Simulation summary

We ran DFT (r2SCAN) on Ca3Ir4Ge4 in I-43m and found that its formation energy per atom is -0.75 eV/atom. We ran DFT (r2SCAN) on tetragonal Pd<sub>2</sub>Ag<sub>2</sub>Zn in I4/mmm and found that its formation energy per atom is -0.31 eV/atom. When triclinic Pb<sub>16</sub>PtZr<sub>12</sub>Ti<sub>3</sub>O<sub>48</sub> in P1 is calculated with DFT (r2SCAN), the formation energy per atom is -2.56 eV/atom. When hexagonal Hf<sub>2</sub>InN in P6<sub>3</sub>/mmc is calculated with DFT (r2SCAN), the formation energy per atom is -1.14 eV/atom. When monoclinic RbBaVS<sub>4</sub> in P2<sub>1</sub>/m is calculated with r2SCAN+rVV10, the formation energy per atom is -1.63 eV/atom. We ran DFT (r2SCAN) on triclinic Pd<sub>4</sub>Cu<sub>5</sub>Al in P-1 and found that its formation energy per atom is -0.31 eV/atom. We ran DFT (r2SCAN) on trigonal SrY in P-3m1 and found that its formation energy per atom is 0.13 eV/atom. We ran hybrid DFT (HSE06) on trigonal Mg<sub>3</sub>BiSb in P3m1 and found that its formation energy per atom is -0.40 eV/atom. When cubic In<sub>16</sub>BiAs<sub>15</sub> in I-43m is calculated with HSEsol, the formation energy per atom is -0.31 eV/atom. We ran DFT (r2SCAN) on rhombohedral La<sub>2</sub>Ni<sub>3</sub>Ge in R-3m and found that its formation energy per atom is -0.38 eV/atom. When Ti7TaN8 in Fm-3m is calculated with DFT (r2SCAN), the formation energy per atom is -1.84 eV/atom. When Ruddlesden-Popper Ca<sub>4</sub>Mn<sub>3</sub>O<sub>10</sub> is calculated with r2SCAN+U, the formation energy per atom is -2.64 eV/atom.